MnV2B2 [P4/mbm, tetragonal] by r²SCAN+DMFT at 600 K with a fixed double counting, paramagnetic, from the conductivity under 0.5 eV → plasma energy of the conductivity under 0.5 eV by DMFT 4.43 eV
alpha-manganese arsenide by r²SCAN+DMFT at 600 K with no U on the anions and a fixed double counting, paramagnetic, from the conductivity under 0.5 eV → plasma energy of the conductivity under 0.5 eV by DMFT 3.61 eV
Ti4N5 [I4/m] by r²SCAN+DMFT at 600 K with no U on the anions, paramagnetic, from the conductivity under 0.5 eV → plasma energy of the conductivity under 0.5 eV by DMFT 3.56 eV
TlCo2Tb2 [Cmmm, orthorhombic] by r²SCAN+DMFT at 600 K with a fixed double counting, paramagnetic, from the conductivity under 0.5 eV → plasma energy of the conductivity under 0.5 eV by DMFT 4.29 eV
IrFe2 [I4/mmm, tetragonal], double counting: fixed, bands: r2scan, kelvin: 600, wavelength: 5000 by r²SCAN+DMFT at 600 K with a fixed double counting, paramagnetic, from the conductivity under 0.5 eV → plasma energy of the conductivity under 0.5 eV by DMFT 5.44 eV
NbN [Fm-3m], double counting: following, bands: r2scan, kelvin: 600, wavelength: 633 by r²SCAN+DMFT at 600 K with no U on the anions, paramagnetic, from the conductivity under 0.5 eV → plasma energy of the conductivity under 0.5 eV by DMFT 9.72 eV
Ga3Fe5Ge2 [Cmcm, orthorhombic] by r²SCAN+DMFT at 600 K with a fixed double counting, paramagnetic, from the conductivity under 0.5 eV → plasma energy of the conductivity under 0.5 eV by DMFT 3.76 eV
Co2Ca2GeN [Immm, orthorhombic], double counting: fixed, kelvin: 600, wavelength: 248 by r²SCAN+DMFT at 600 K with no U on the anions and a fixed double counting, paramagnetic, from the conductivity under 0.5 eV → plasma energy of the conductivity under 0.5 eV by DMFT 3.46 eV